Calculated properties

We ran r2SCAN molecular dynamics on the Ga recoil in ordered In$_{0.5}$Ga$_{0.5}$As (CuAu-ordered zinc blende structure, bonded to 4 As, 144-atom cell at 0 K, kicked along [-0.61 -1 0.69], 12° from pointing at a bonded neighbour, on a line that passes 0.5 Å from the As atom 2.4 Å ahead) (remark: not checked against measurements; from the kinematics of one head-on collision with a free atom) and found that its threshold Xe ion energy for any lasting displacement damage is 16.6 eV and its knock-on threshold E$_{th}$ (incident electron energy, any stable defect) is 354 keV.